DFT results

Compound  System  Theory  Greatest force pulling the O back [eV/Å]  Rise of the O at the greatest force [Å]  Angle of its flight from the normal (as the O comes clear) [degrees]  Kinetic energy of its lateral motion (as the O comes clear) [eV]  Kinetic energy of the slab (as the O comes clear) [eV]  Largest displacement in the slab (as the O comes clear) [Å]
initially clean Al(100) surface with O at a coverage of 6.3 × 10¹⁴ cm⁻²  recoil ejection of O from the surface, kick along the outward normal to the O atom, which has 3 O-Al bonds to the surface and is outermost, 1.27 nm² cell at 0 K, one trajectory after a recoil of 11.14 eV  r2SCAN molecular dynamics  5.63  1.07  10  0.04  0.70  0.71
H-capped Si0.5Ge0.5(100)-(2×1) surface (one H per dimer atom) to which 6.5 O per nm² have been added  recoil ejection of O from the surface, kick along the outward normal to the O atom, which has 1 O-Ge and 1 O-Si bonds to the surface and lies 1.23 Å below the highest atom, 1.22 nm² cell at 0 K, one trajectory after a recoil of 11.4 eV  r2SCAN molecular dynamics  5.83  1.16  62  0.61  1.87  1.33